Simulation summary

When CH₃NCH₂ on the Ru/Si-terminated CsCl-type RuSi(110) surface is calculated with RPBE//rev-vdW-DF2 (remark: the same calculation in rev-vdW-DF2 missed its lab check), the E_ad (negative = bound) is -0.24 eV and the formation energy (gas-phase references: CH₄, NH₃, H₂) is 3.08 eV.
We ran r2SCAN+rVV10 on the etch step (*Si)SiCl3 + Cl(g) → *Si• + SiCl4(g) (Cl• breaking the last Si-Si back bond; once the site has reacted with 2 HCl) on Si(100)-(2×1) surface with every surface dimer terminated by one H per atom (simulation cell with a 1.18 nm² cross-section parallel to the surface) (remark: not checked against measurements; its electronic state is in doubt) and found that its desorption energy of the gaseous reaction product is 0.34 eV.
When Si-doped InGaZnO₄ (R3m, 6.25% of In sites, 7.7×10²⁰ cm⁻³) (crystal with separate Ga and Zn layers, neutral dopants in a periodic supercell, undoped r2SCAN lattice parameters, without SOC) is calculated with r2SCAN (remark: not checked against measurements), the penetration of the Fermi level into the conduction band is 0.995 eV.
We ran CCSD(T)//ωB97X-D3(BJ) on gaseous GaMe2I (name: iododimethylgallium) (remark: not checked against measurements) and found that its adiabatic IE is 8.78 eV and its electron affinity E(optimized neutral) − E(optimized anion) is 0.67 eV.